Computed values

Task: estimate the ωB97M-V//r²SCAN+rVV10 result for the reaction O-Ni(acac)* + N2H4 → O-Ni(NHNH2)* + Hacac (co-reactant's ligand exchange; following O-H* + Ni(acac)2 → O-Ni(acac)* + Hacac; the grafted Ni is bonded to one O and one OH of the surface) on α-cristobalite SiO2(101) with single silanols (one OH per surface Si) at 4.9 per nm² (lateral cell area of 1.63 nm²) (remark: not checked against measurements).
Answer: adsorption energy prior to reaction, negative for binding -0.99 eV, reaction energy with both reactants and products at infinite separation 1.70 eV, overall reaction energy at the best site found, separated reactants to separated products 1.32 eV, reaction energy to the adsorbed product state, referenced to the separated reactants, before desorption 0.33 eV and desorption energy of the volatile product 1.37 eV

Task: estimate the HSE06-D3(BJ)//r²SCAN+rVV10 with a ωB97M-V cluster correction result for the etch step (*Si)2(*SiBr)SiBr + Cl(g) → (*Si)2SiBrCl + *SiBr• (Cl• breaking the Si-Si dimer bond) on Si(100)-(2×1), with one Br on each dimer atom (1.18 nm² cell) (remark: not checked against measurements; without the halogen atom's spin-orbit coupling).
Answer: pre-reaction adsorption energy, negative for a bound state -0.25 eV and reaction energy relative to the separated reactants -1.06 eV

Q: What does r²SCAN+rVV10 give for the reaction GaCH3(g) + H* → GaH(CH3)* (insertion in a surface bond) at a surface Ge atom on H-terminated Ge(110) (lateral cell area of 1.36 nm²) (remark: not checked against measurements)?
A: The adsorption energy prior to reaction, negative for binding is -0.39 eV and the reaction energy from separated reactants to product is -1.58 eV.

Q: What does RPBE//r²SCAN+rVV10 give for the reaction CCl4(g) → CCl3* + Cl* (dissociative adsorption; CCl3 goes to the As atom and Cl to the Ga atom) at a threefold atom at the trench's edge and the dimer atom that it bears (bare Ga and bare As) on clean GaAs(001) beta2(2x4) (lateral cell area of 2.55 nm²) (remark: not checked against measurements; a carrier lies partly on the slab's underside)?
A: The adsorption energy prior to reaction, negative for binding is 0.28 eV and the reaction energy from separated reactants to product is -1.12 eV.

Q: What does r²SCAN+rVV10 give for the reaction Zr(NMe2)4 → Zr(NMe2)3* + NMe2* (dissociative adsorption) on bare monoclinic HfO2(-111) (1.31 nm² cell) (remark: not checked against measurements)?
A: The adsorption energy prior to reaction, negative for binding is -3.87 eV and the reaction energy relative to the separated reactants, product at the best site found is -4.21 eV.

Task: estimate the HSE06-D3(BJ)//r²SCAN+rVV10 with a ωB97M-V cluster correction result for the etch step Cl2(g) → Cl (near the surface, with no covalent bond to it) + Cl (on the site's own Si), with the surface's Si-Cl parted, which frees Cl, where Cl isn't free, but shares its unpaired electron with Cl, 2.6 Å away (the first reaction of Cl2 near the Si-N back bond (to *N) of (*N)2(*NH)SiCl) on β-Si3N4(0001) with Cl and NH coverages of 6.0 and 6.0 nm⁻², respectively (A = 1.50 nm² per surface cell) (remark: not checked against measurements).
Answer: pre-reaction adsorption energy, negative for a bound state -0.21 eV